α-quartz germanium oxide, hafnium atom occupying a germanium lattice site, defect charge +1, electron spin 1/2, point symmetry ~C1 by PBEsol on HSE06 geometries -> net spin on all the Ge atoms -0.02 electrons, net spin on all the Hf atoms -0.02 electrons, net spin on all the O atoms 1.03 electrons
Ge (germanium), substitutional sulfur paired with the oxygen interstitial, in the +1 charge state with spin 1/2, roughly C1 point symmetry, at the measured lattice by DD-PBE0 on HSE06 geometries -> net spin on all the Ge atoms 0.92 electrons, net spin on all the O atoms 0.01 electrons, net spin on all the S atoms 0.07 electrons